Simulation summary

With r2SCAN+rVV10, we obtain for an interstitial helium atom (He_i) in cubic Cd3MgTe4 (space group No. 215) a binding energy (BE) of one additional He atom of -0.29 eV, a lattice volume expansion due to a single helium interstitial of 4.7 Å^3 and a change in total magnetic moment of the cell on adding one He atom of 0.00 μ_B.